At the DFT (PBEsol) level, ordered Ta₀.₅Nb₀.₅N (Pmm2, no. 25) shows a Debye temperature Θ_D from the average sound velocity of 680.5 K.
At the GFN1-xTB (tight binding) level, AlB₅P₆ (Cm, no. 8) shows a Debye temperature Θ_D from the average sound velocity of 810.0 K.
According to DFT (PBEsol), NiAs-type CuSn (P63/mmc) has a Debye temperature Θ_D from the average sound velocity of 278.0 K.
According to r2SCAN meta-GGA, GeW (P6̄m2, no. 187) has a Debye temperature Θ_D from the average sound velocity of 381.1 K.